DFT results

WC gives cubic TaIr2 in Fd-3m, No. 227 (keeping the TaCo2 lattice) a theoretical band gap of 0.00 eV. LDA (VWN) gives Ti3Co2Cu in P4/mmm (+0.75% shear strain between [001] and [100]) a theoretical band gap of 0.00 eV. vdW-DF2 predicts that monoclinic CoRuP2 in P2_1/m, No. 11 (+1% [010] uniaxial strain, lateral dimensions fixed) has a theoretical band gap of 0.00 eV. TASK predicts that orthorhombic Zr2Cd3Ga in Fmmm, No. 69 has a theoretical band gap of 0.00 eV. mBEEF gives rhombohedral LaPdCuZn in R3m, No. 160 (biaxial ε∥ = -1.5%, (0001) plane) a theoretical band gap of 0.00 eV. GW (G0W0@r2SCAN) gives C4H4Br2 in P-1 (on the lattice of C4H4I2) a theoretical band gap of 5.72 eV. rev-vdW-DF2 predicts that trigonal MoCl6 in P-31m, No. 162 (0.5 GPa) has a theoretical band gap of 0.86 eV. PBEsol+DMFT gives Fe2Co2Pd3 in R3m (+0.8% biaxial strain in the (0001) plane) a theoretical band gap of 0.00 eV. MVS predicts that hexagonal Hf4AuGeC2 in P-6m2, No. 187 (biaxial ε∥ = -1.5%, (0001) plane) has a theoretical band gap of 0.00 eV. DFT-HSE06 gives triclinic V2AgO6 in P-1, No. 2 (6 GPa) (remark: doubtful: the run may have ended in a false, metastable or unconverged electronic or spin state) a theoretical band gap of 0.00 eV. HSEsol predicts that trigonal InTe2 in P-3m1, No. 164 (biaxial ε∥ = -1%, (10-10) plane) has a theoretical band gap of 0.00 eV. HSE06@PBE gives tetragonal NaTaO3 in P4/mbm a theoretical band gap of 4.13 eV. Experiment gives NaTaO3 (phase not stated) a band gap of 4.0 eV (powder, NiO-loaded photocatalyst).